DFT results

Zr3S [I-4] was studied in r2SCAN, where its mean Bader charge (Zr) equals 0.57 e and its mean Bader charge (S) equals -1.71 e.
Within r²SCAN shifted to the HSE06 gap, Na2ZrGe2O7 [P-1] is found to have an onset of direct absorption at 1 per μm of 6.10 eV, a theoretical onset above band gap of 0.42 eV, an onset of direct absorption at 10 per μm of 6.62 eV, a direct absorption at 589 nm of 0.00 per μm and an efficiency of an ideal solar cell 0.5 μm thick by direct absorption of 0.0 %.
Within r2SCAN, Sc2Fe2Ga2C [C2/m] is found to have a states at the Fermi level per eV per atom of its element (Sc 3d) of 0.43, a states at the Fermi level per eV per atom of its element (Fe 3d) of 0.55, a states at the Fermi level per eV per atom of its element (Ga 4s) of 0.022, a states at the Fermi level per eV per atom of its element (Ga 4p) of 0.27 and a states at the Fermi level per eV per atom of its element (C 2p) of 0.13.
Within r²SCAN+rVV10, ReHCl6 [P-1] is found to have an electrons per atom (filled shells, Re 5d) of 4.8, a band centre from the valence band top (filled shells, Re 5d) of -3.73 eV, an electrons per atom (filled shells, H 1s) of 0.5, a band centre from the valence band top (filled shells, H 1s) of -6.79 eV, an electrons per atom (filled shells, Cl 3p) of 5.3 and a band centre from the valence band top (filled shells, Cl 3p) of -2.91 eV.